Al_6/ML-MoSe₂ (ML = monolayer), unreacted with the surface / GGA-PBEsol (remark: the same calculation in r2SCAN+rVV10 missed its lab check) / heaped or upright minus flat-lying energy difference -1.15 eV